First-principles data

Task: estimate the r²SCAN result for BaRh2Si9 (#15).
Answer: V/N 17.3 Å3/atom